At the HSE06 on r²SCAN+rVV10 geometries level, a free-standing (100) film of 6 cation layers cut from antipolar orthorhombic (Pbca) HfO2 (indexed on a 10.0 × 5.2 × 5.0 Å cell, with 1 × (O replaced by NH) on each face per 26 Å² cell) (remark: this method missed its lab check; sensitive to the arrangement of H; the k-mesh can miss a band edge) shows an E_vac − E_VBM(bulk) averaged over both surfaces of 7.87 eV.